- V$_2$OH$_2$F$_2$ (C2/c): HISS (remark: doubtful: the cell and its end members may not have kept one structure) V$_2$OF$_4$–V$_2$OH$_4$ mixing energy (C2/c endmembers as reference) -181.4 meV atom⁻¹